First-principles data

HSE06 hybrid DFT gives complex of Cr_W and a nearby H adatom in unsupported monolayer 2H-WSe2 (remark: the same atoms are lower as another defect; not checked against measurements) a complex binding energy for neutral defects (> 0 is attractive) of 1.24 eV.

rev-vdW-DF2 gives a V atom occupying the molybdenum site next to adsorbed atomic hydrogen in a single 2H-MoTe2 layer in vacuum (remark: the same atoms are lower as another defect; not checked against measurements) a complex binding energy for neutral defects (> 0 is attractive) of 1.08 eV.

HSE06 hybrid DFT gives complex of Fe_W and a nearby H adatom in unsupported monolayer 2H-WS2 (remark: not checked against measurements) a complex binding energy for neutral defects (> 0 is attractive) of 1.62 eV.

HSE06 hybrid DFT gives Ga on B's site beside a vacancy of N in free-standing monolayer h-BN (remark: not checked against measurements) a complex binding energy for neutral defects (> 0 is attractive) of 3.87 eV.